With r2SCAN+rVV10 with HSE06 band edges, we obtain for tetragonal CuGaS₂(110)/cubic CuCl(110) (remark: this method missed its lab check) a valence band offset Ev(film) − Ev(substrate) of -0.03 eV and a conduction band offset Ec(film) − Ec(substrate) of -0.21 eV. Calculations on R-3m YOF(0001) on C2/c YNbO4(22-1) with r2SCAN+rVV10 with HSE06 band edges yield a valence band offset Ev(film) − Ev(substrate) of 0.23 eV and a conduction band offset Ec(film) − Ec(substrate) of 1.70 eV.